Q: What does HSE06 hybrid DFT give for Cs2 Mn1 Te2 [No. 72] (uniaxial strain ∥ [010]: -4.5%, transverse dimensions constant)?
A: The calculated band gap is 2.72 eV.

Q: What does DFT-LDA give for O1 Sn1 [No. 36] (remark: doubtful: it relaxed to a cell whose proportions differ from the given one's by over 8%)?
A: The calculated band gap is 1.07 eV.
In the lab, O1 Sn1 (P4/nmm) shows a band gap of 0.7 eV (indirect, optical absorption).

Q: What does HSE06 hybrid DFT give for Sr2TiSnO6 [P4/mmm]?
A: The calculated band gap is 3.38 eV.

Task: estimate the PET-OMat-S (machine-learned potential) result for Nb1 O3 Sr1 [No. 127] (uniaxial strain ∥ [001]: +1.6%, transverse dimensions constant).
Answer: energy relative to the unstrained cell 3.250 meV/atom and uniaxial stress, positive in tension 4.717 GPa

Task: estimate the GGA-PBEsol result for Al2 Ge2 Sr1 [No. 164].
Answer: resistivity times mean free path, ρλ (along c) 177.9 10⁻¹⁶ Ω m²

Q: What does GGA-PBEsol give for Co3 Pd1 Si4 [No. 146]?
A: The energy of formation is -0.61 eV per atom.

Task: estimate the vdW-DF-cx result for a 2D sheet of Ga1 Te1.
Answer: mean in-plane Young's modulus of the sheet 55.16 N/m

Q: What does GGA-PBE give for Cd2SeTe [P-4m2]?
A: The calculated smallest direct gap is 0.401 eV.

Q: What does PW91 give for ordered Ga0.5Al0.5N [No. 166] (+1% isotropic strain within the (0001) plane)?
A: The calculated smallest direct gap is 2.641 eV.

Q: What does GGA-PBE give for Hf1 Lu4 O4 Se4 [No. 12]?
A: The energy of formation is -2.72 eV per atom.

Task: estimate the GGA-PBE result for Ag4 O4 Pb1 Sr1 [No. 5] (-1.5% isotropic strain within the (010) plane).
Answer: longest distance from Ag to its first shell of neighbours 2.099 Å and strain normal to the (010) plane 2.474 %

Q: What does vdW-DF-cx give for Hf1 N1 Zr1 [No. 65] ([010] axis strained uniaxially by +2%)?
A: The density of states within about 0.2 eV of the Fermi level is 0.478 states/eV per atom, the energy relative to the unstrained cell is 5.585 meV/atom and the uniaxial stress, positive in tension is 5.738 GPa.

Q: What does GGA-PBEsol give for Zr3Mo3Si2 [R32] (+2% biaxial strain in the (0001) plane)?
A: The density of states within about 0.2 eV of the Fermi level is 1.015 states/eV per atom, the energy relative to the unstrained cell is 10.74 meV/atom and the mean in-plane stress, positive in tension is 5.274 GPa.

Task: estimate the LAK result for Al1 Ga1 In1 P3 [No. 156].
Answer: calculated band gap 1.96 eV

Q: What does GW (G0W0@PBEsol) give for rocksalt YN [No. 225]?
A: The calculated band gap is 0.71 eV.
Experiment gives it a band gap of 1.5 eV.

Q: What does vdW-DF-C09 give for ZrPtS4 [P2/m] (+3% uniaxial strain along [010], other dimensions held)?
A: The hole mass (harmonic mean over directions) is 0.523 m_e.